Crystal; System; Method; Result
transition state of the gas-phase ligand exchange Pt(MeCp)(CH3)3 + Al(CH3)2Cl → Pt(MeCp)(CH3)2Cl + Al(CH3)3; singlet channel, step 2 out of 2; ωB97X-D3(BJ); "r(Al–C) for the bond made in the reaction 1.98 Å; Mayer bond index of the Al-C bond that the reaction creates 1.05"
gas-phase reaction Al(CH3)3 + SiH(OSiH3)3 → AlH(CH3)2 + Si(CH3)(OSiH3)3; "second reactant: a molecular model of a hydride; surface modeled: silica"; ωB97X-D3(BJ); "distance between the Al and C atoms of the reacting bond in the first reactant 1.96 Å; Mayer's bond order for the reacting aluminum-carbon bond in the first-listed reactant 1.05; Hirshfeld charge of Al in the first reactant 0.59 e; internuclear distance of the reacting Si–H bond in the second reactant 1.47 Å; Mayer bond index for the Si-H bond that reacts in the second reactant 0.97; q(Si) (Hirshfeld, reacting atom of reactant 2) 0.56 e"
intermediate of the gas-phase ligand exchange Rh(CH2CHCHCH2)Cp + AlH3 → RhH(CH2CHCHCH2) + AlH2Cp; singlet state, after bond formation but before bond cleavage; ωB97X-D3(BJ); "r(Al–C) for the bond made in the reaction 2.04 Å; Mayer bond index of the Al-C bond that the reaction creates 1.01"
the gas-phase ligand exchange Al(CH3)2Cl + Si2H6 → AlH(CH3)Cl + CH3SiH2SiH3; -; ωB97X-D3(BJ); "distance between the Al and C atoms of the reacting bond in the first reactant 1.94 Å; Mayer's bond order for the reacting aluminum-carbon bond in the first-listed reactant 1.10; Hirshfeld charge of Al in the first reactant 0.58 e; internuclear distance of the reacting Si–H bond in the second reactant 1.49 Å; Mayer bond index for the Si-H bond that reacts in the second reactant 0.95; q(Si) (Hirshfeld, reacting atom of reactant 2) 0.2 e"
gaseous AlMe2(SMe)⁺; doublet, cation of: (methanethiolato)dimethylaluminium; ωB97X-D3(BJ); "distance from central Al to ligand C 1.915 Å; Al–S distance 2.400 Å; bond angle ∠(C–Al–C) 144 deg; minimum C-Al-S angle 108 deg; θ_max(C–Al–S) 109 deg"
gaseous AlMe3(NH3); name: amminetrimethylaluminium; ωB97X-D3(BJ); "distance from central Al to ligand C 1.978 Å; Al–N distance 2.081 Å; bond angle ∠(C–Al–C) 117 deg; C-Al-N bond angle 100 deg"
gaseous AlMe2(dmae); name: (2-dimethylaminoethoxo)dimethylaluminium; ωB97X-D3(BJ); "distance from central Al to ligand C 1.969 Å; Al–O distance 1.763 Å; Al–N distance 2.064 Å; bond angle ∠(C–Al–C) 117 deg; minimum C-Al-N angle 105 deg; θ_max(C–Al–N) 108 deg"
gas-phase reaction Al(CH3CH(CH3)O)(CH3)2 + Si(NH2)4 → Al(NHSi(NH2)3)(CH3CH(CH3)O)(CH3) + CH4; "second reactant: a molecular model of an amino group; surface modeled: silicon nitride"; ωB97X-D3(BJ); "distance between the Al and C atoms of the reacting bond in the first reactant 1.95 Å; Mayer's bond order for the reacting aluminum-carbon bond in the first-listed reactant 1.08; Hirshfeld charge of Al in the first reactant 0.61 e; internuclear distance of the reacting H–N bond in the second reactant 1.01 Å; Mayer bond index for the H-N bond that reacts in the second reactant 0.95"
the reactant complex of the gas-phase ligand exchange Nb(CH3)3Cl2 + AlH3 → NbH(CH3)2Cl2 + AlH2(CH3); singlet; ωB97X-D3(BJ); "r(Al–C) for the bond made in the reaction 3.36 Å; Mayer bond index of the Al-C bond that the reaction creates 0.00"
gaseous Al(tBu)2⁻; singlet, anion of: bis(tert-butyl)aluminium; ωB97X-D3(BJ); "distance from central Al to ligand C 2.115 Å; bond angle ∠(C–Al–C) 106 deg"
intermediate of the gas-phase ligand exchange Ni(CH2CHCH2)Cp + AlH3 → NiHCp + AlH2(CH2CHCH2); singlet state, after bond formation but before bond cleavage; ωB97X-D3(BJ); "r(Al–C) for the bond made in the reaction 2.01 Å; Mayer bond index of the Al-C bond that the reaction creates 0.91"
gaseous AlMe2(OH2)⁺; singlet, cation of: aquadimethylaluminium; ωB97X-D3(BJ); "distance from central Al to ligand C 1.915 Å; Al–O distance 1.911 Å; bond angle ∠(C–Al–C) 148 deg; C-Al-O bond angle 106 deg"